First-principles data

| Formula | Space group | Theory | Result |
|---|---|---|---|
| HfCr₂CP | Cmcm, orthorhombic | DFT (r2SCAN) | n(Hf 5d) per atom summed over filled states 2.9; n(Cr 3d) per atom summed over filled states 5.3; Cr 3d-band center vs. EF (occupied states) -2.69 eV; n(C 2p) per atom summed over filled states 3.3; C 2p-band center vs. EF (occupied states) -4.26 eV; n(P 3p) per atom summed over filled states 3.6 |
| Ba₂NiPt₃Sn₄ | P4̄m2, tetragonal | DFT (r2SCAN) | n(Sn 5s) per atom summed over filled states 1.5; Sn 5s-band center vs. EF (occupied states) -7.52 eV; n(Sn 5p) per atom summed over filled states 2.9; Sn 5p-band center vs. EF (occupied states) -2.99 eV |
| ScCu₄Sn | F4̄3m, cubic | DFT (r2SCAN) | n(Sc 3d) per atom summed over filled states 2.0; Sc 3d-band center vs. EF (occupied states) -2.97 eV; n(Cu 3d) per atom summed over filled states 9.7; Cu 3d-band center vs. EF (occupied states) -3.86 eV; n(Sn 5s) per atom summed over filled states 1.4; Sn 5s-band center vs. EF (occupied states) -8.68 eV |
| KCr(C₂O₄)₂·2H₂O | C2/m, monoclinic | r2SCAN+U | n(K 3p) per atom summed over filled states 6.0; barycentre of the filled part of the K 3p band referenced to the valence band edge Ev -11.13 eV; n(Cr 3d) per atom summed over filled states 4.1; barycentre of the filled part of the Cr 3d band referenced to the valence band edge Ev -2.15 eV; n(H 1s) per atom summed over filled states 0.4; barycentre of the filled part of the H 1s band referenced to the valence band edge Ev -7.86 eV |
| PdPtIn | C2/m, monoclinic | DFT (r2SCAN) | n(Pd 4d) per atom summed over filled states 9.3; Pd 4d-band center vs. EF (occupied states) -3.00 eV; n(Pt 5d) per atom summed over filled states 9.1; Pt 5d-band center vs. EF (occupied states) -3.00 eV; n(In 5s) per atom summed over filled states 1.1; In 5s-band center vs. EF (occupied states) -6.49 eV |
| Co₃Mn₃S₈ | R3̄m, rhombohedral | DFT (r2SCAN) | n(Co 3d) per atom summed over filled states 7.6; Co 3d-band center vs. EF (occupied states) -2.47 eV; n(Mn 3d) per atom summed over filled states 5.3; Mn 3d-band center vs. EF (occupied states) -3.64 eV; n(S 3p) per atom summed over filled states 4.7; S 3p-band center vs. EF (occupied states) -4.38 eV |
| ZnP₄O₁₁ | P1̄, triclinic | DFT (r2SCAN) | n(Zn 3d) per atom summed over filled states 10; barycentre of the filled part of the Zn 3d band referenced to the valence band edge Ev -3.13 eV; n(P 3p) per atom summed over filled states 1.1; barycentre of the filled part of the P 3p band referenced to the valence band edge Ev -6.23 eV; n(O 2p) per atom summed over filled states 4.9; barycentre of the filled part of the O 2p band referenced to the valence band edge Ev -3.40 eV |
| MgHg2Br6 | C2/m | r2SCAN+rVV10 | n(Hg 5d) per atom summed over filled states 9.9; barycentre of the filled part of the Hg 5d band referenced to the valence band edge Ev -5.81 eV; n(Br 4p) per atom summed over filled states 5.6; barycentre of the filled part of the Br 4p band referenced to the valence band edge Ev -1.70 eV |
| Zr₆FeCo₅ | Cmmm, orthorhombic | DFT (r2SCAN) | n(Zr 4d) per atom summed over filled states 3.2; Zr 4d-band center vs. EF (occupied states) -2.36 eV; n(Fe 3d) per atom summed over filled states 6.9; Fe 3d-band center vs. EF (occupied states) -1.67 eV; n(Co 3d) per atom summed over filled states 7.8; Co 3d-band center vs. EF (occupied states) -2.40 eV |
| Cs₃BrCl₂ | P3̄m1, trigonal | r2SCAN+rVV10 | n(Cs 5p) per atom summed over filled states 6.0; barycentre of the filled part of the Cs 5p band referenced to the valence band edge Ev -6.12 eV; n(Br 4p) per atom summed over filled states 5.8; barycentre of the filled part of the Br 4p band referenced to the valence band edge Ev -0.13 eV; n(Cl 3p) per atom summed over filled states 5.8; barycentre of the filled part of the Cl 3p band referenced to the valence band edge Ev -0.59 eV |
| CeGdAl2O6 | Imm2 | r2SCAN+U | n(Gd 4f) per atom summed over filled states 7.1; barycentre of the filled part of the Gd 4f band referenced to the valence band edge Ev -5.34 eV; n(Al 3p) per atom summed over filled states 0.6; barycentre of the filled part of the Al 3p band referenced to the valence band edge Ev -6.47 eV; n(O 2p) per atom summed over filled states 5.0; barycentre of the filled part of the O 2p band referenced to the valence band edge Ev -4.77 eV |
| Pd₂InF₈ | C2/m, monoclinic | r2SCAN+rVV10 | n(F 2p) per atom summed over filled states 5.5; F 2p-band center vs. EF (occupied states) -4.78 eV |
| Sr3InAlSi2 | Imm2 | DFT (r2SCAN) | n(Si 3p) per atom summed over filled states 3.7; Si 3p-band center vs. EF (occupied states) -1.99 eV |
| YbPdAs | P6̄2m, hexagonal | DFT (r2SCAN) | n(Yb 5d) per atom summed over filled states 2.0; n(Yb 4f) per atom summed over filled states 13.6; Yb 4f-band center vs. EF (occupied states) -0.72 eV; n(Pd 4d) per atom summed over filled states 9.3; Pd 4d-band center vs. EF (occupied states) -2.96 eV; n(As 4s) per atom summed over filled states 1.4 |
| LaPt₂Si₂ | P4/nmm, tetragonal | DFT (r2SCAN) | n(Si 3p) per atom summed over filled states 2.8; Si 3p-band center vs. EF (occupied states) -3.96 eV |
| C₆H₁₄Bi₂I₈N₂O₄S₂ | P2₁, monoclinic | r2SCAN+rVV10 | n(N 2p) per atom summed over filled states 3.8; barycentre of the filled part of the N 2p band referenced to the valence band edge Ev -8.95 eV; n(H 1s) per atom summed over filled states 0.5; barycentre of the filled part of the H 1s band referenced to the valence band edge Ev -7.35 eV; n(Bi 6s) per atom summed over filled states 2.0; barycentre of the filled part of the Bi 6s band referenced to the valence band edge Ev -10.10 eV |
| Ca₄SbNTe | Cmcm, orthorhombic | r2SCAN+rVV10 | n(Te 5s) per atom summed over filled states 1.8; barycentre of the filled part of the Te 5s band referenced to the valence band edge Ev -11.42 eV; n(Te 5p) per atom summed over filled states 5.3; barycentre of the filled part of the Te 5p band referenced to the valence band edge Ev -3.10 eV |
| C22H32Cl2Cu2N6O10 | P-1 | r2SCAN+rVV10 | n(C 2p) per atom summed over filled states 2.8; barycentre of the filled part of the C 2p band referenced to the valence band edge Ev -5.61 eV; n(O 2p) per atom summed over filled states 4.7; barycentre of the filled part of the O 2p band referenced to the valence band edge Ev -4.35 eV; n(Cl 3p) per atom summed over filled states 1.4; barycentre of the filled part of the Cl 3p band referenced to the valence band edge Ev -8.96 eV |
| MoFeSn | F4̄3m, cubic | DFT (r2SCAN) | n(Mo 4d) per atom summed over filled states 5.3; barycentre of the filled part of the Mo 4d band referenced to the valence band edge Ev -2.21 eV; n(Fe 3d) per atom summed over filled states 7.0; barycentre of the filled part of the Fe 3d band referenced to the valence band edge Ev -1.48 eV; n(Sn 5s) per atom summed over filled states 1.3; barycentre of the filled part of the Sn 5s band referenced to the valence band edge Ev -8.04 eV |
| CoSnGe | F4̄3m, cubic | DFT (r2SCAN) | n(Co 3d) per atom summed over filled states 8.1; Co 3d-band center vs. EF (occupied states) -1.41 eV; n(Sn 5s) per atom summed over filled states 1.3; Sn 5s-band center vs. EF (occupied states) -7.70 eV; n(Sn 5p) per atom summed over filled states 2.5; Sn 5p-band center vs. EF (occupied states) -3.96 eV |
| La₃Ni₇B₂ | R3̄m, rhombohedral | DFT (r2SCAN) | n(B 2p) per atom summed over filled states 2.7; B 2p-band center vs. EF (occupied states) -4.20 eV |
| YNbCo₄B₄ | P4/mmm, tetragonal | DFT (r2SCAN) | n(B 2p) per atom summed over filled states 2.6; B 2p-band center vs. EF (occupied states) -3.78 eV |
| Ag6Au5Sb | Immm | DFT (r2SCAN) | n(Sb 5p) per atom summed over filled states 3.7; Sb 5p-band center vs. EF (occupied states) -3.88 eV |
| Mn(SO4)F | P-1 | r2SCAN+U | n(Mn 3d) per atom summed over filled states 4.8; barycentre of the filled part of the Mn 3d band referenced to the valence band edge Ev -3.44 eV; n(S 3p) per atom summed over filled states 1.2; barycentre of the filled part of the S 3p band referenced to the valence band edge Ev -6.74 eV; n(O 2p) per atom summed over filled states 4.9; barycentre of the filled part of the O 2p band referenced to the valence band edge Ev -3.49 eV |